Computed values

At the r²SCAN+U level, brownmillerite-type Ca₂MnFeO₅ shows a largest atomic moment of 3.67 μB, a magnetisation of 0.00 T and a lead of parallel spins over the best other order of -115 meV per magnetic atom.
At the r²SCAN+U level, BaFeSi4O10 (P21212) shows a shear modulus of 33 GPa and a Young's modulus of 83 GPa.
At the r²SCAN+U level, AuV₃O₆ (P2/m, No. 10) shows a theoretical least direct gap of 0.39 eV.
At the r2SCAN level, LiSc2Cr3O6(CO3)2 (P-1) shows a theoretical band gap of 2.46 eV.
According to r²SCAN+rVV10, FeTiAsSe₂ (P2₁/m, No. 11) has a volume of 18.8 Å³/atom.
According to r²SCANh, LiMnO₂ (lithium manganese(III) oxide) (P2₁/c, No. 14) has a theoretical band gap of 2.53 eV.
According to r2SCAN, In₄Pa₂O₁₁ (P2, No. 3) has a density of 8.21 g/cm³ and a cohesive energy of 5.73 eV/atom.
At the r²SCAN+rVV10 level, In2SbTe2 (P-3m1) shows an energy of formation of -0.35 eV/atom.
According to r2SCAN, SrYScO₄ (P-62m, No. 189) has an energy of formation of -3.59 eV/atom.
At the r2SCAN level, Mn₄Ir₃Al₄ (P4/mmm, No. 123) shows a largest atomic moment of 3.71 μB, a magnetisation of 0.06 T, a size of the spin polarisation at Fermi level of 20 % and a lead of parallel spins over the best other order of -175 meV per magnetic atom.
At the r²SCAN+rVV10 level, Co₃Sn₃As₄ (C2, No. 5) shows an energy of formation of -0.10 eV/atom.
At the HSE06 level, As2Se3 (P21/m) shows a theoretical band gap of 0.90 eV. When As2Se3 (amorphous) is measured, the optical gap is 1.8 eV (bulk glass).
At the HSE06 level, Sc₂V₂O₇ (Fd-3m, No. 227) shows a theoretical band gap of 2.16 eV.
According to PBEsol, Li₃Sc₃MgCu₄Ga₄ (R3m, No. 160) has a bulk modulus of 80 GPa.
At the r2SCAN level, the (001) surface plane of Si₂O₃Se (Ima2, No. 46) shows a surface energy of 0.98 J/m2.
According to PBEsol+U+V, VO (vanadium monoxide) (Pmmn, No. 59) (element: V) has a mean U by linear response of 5.89 eV, a mean V to the ligands by linear response of 0.70 eV and a d share of the valence-band top by PBEsol+U+V of 76 %.